Relaxed structures from a DFT study of the recoil ejection of F from the surface of initially bare W(110), then modified (added F: 21.2 per nm²)

They can include metastable forms, forms that only their symmetry keeps from distorting, and reference structures, such as a clean host or a free molecule. Many lattices were held, and may come from another functional. Learned potentials proposed many of the starting structures, and made any amorphous part.

A slab (18 F and 60 W atoms), relaxed in r2SCAN with the first 24 atoms held:
78
Lattice="10.4849 0 0 -3.8127 8.0879 0 0 0 28.7" pbc="T T F"
W 1.43 0.674 2
W 6.672 0.674 2
W -0.953 2.022 2
W 4.289 2.022 2
W 1.906 3.37 2
W 7.149 3.37 2
W -0.477 4.718 2
W 4.766 4.718 2
W -2.86 6.066 2
W 2.383 6.066 2
W 0 7.414 2
W 5.242 7.414 2
W 0 0 4.235
W 5.242 0 4.235
W 2.86 1.348 4.235
W 8.102 1.348 4.235
W 0.477 2.696 4.235
W 5.719 2.696 4.235
W -1.906 4.044 4.235
W 3.336 4.044 4.235
W 0.953 5.392 4.235
W 6.196 5.392 4.235
W -1.43 6.74 4.235
W 3.813 6.74 4.235
W 7.148 3.373 6.449
W -0.476 4.729 6.446
W 1.429 0.667 6.467
W 6.68 0.673 6.478
W 4.296 2.028 6.467
W 9.529 2.019 6.474
W 1.903 3.366 6.48
W 4.761 4.712 6.461
W -2.857 6.077 6.476
W 2.384 6.06 6.473
W 0.005 7.418 6.477
W 5.242 7.415 6.466
W 8.569 4.046 8.648
W 10.462 0.02 8.742
W 2.878 1.34 8.698
W 8.063 1.356 8.715
W 0.467 2.715 8.69
W 5.719 2.701 8.703
W 3.345 4.073 8.717
W 0.94 5.407 8.712
W 6.208 5.402 8.67
W -1.428 6.734 8.747
W 3.797 6.725 8.697
W 1.419 8.07 8.697
W 1.489 0.719 10.699
W 6.69 0.652 10.799
W 7.234 3.552 10.842
W -0.525 4.677 10.755
W 4.749 4.77 10.808
W 5.232 7.418 10.837
W 4.265 2.083 10.915
W 1.875 3.304 10.866
W 2.17 5.977 11.011
W 7.463 6.043 10.999
W 0.117 7.535 11.02
F 9.05 3.027 11.712
F 8.17 0.533 12.228
F 6.355 2.123 12.211
F -1.691 7.327 12.216
F 1.053 2.005 12.27
F 3.969 6.074 12.271
F 4.397 3.52 12.43
F 2.053 4.5 12.515
F 6.411 7.085 12.49
F 3.929 0.923 12.557
F 7.383 4.726 12.613
F 1.252 6.855 12.643
F -0.5 4.934 12.998
F 8.628 3.277 14.569
F 0.724 3.385 14.773
W -0.642 4.617 14.916
F -1.984 5.884 14.947
F 0.611 5.943 15.172
F -0.793 4.344 16.725
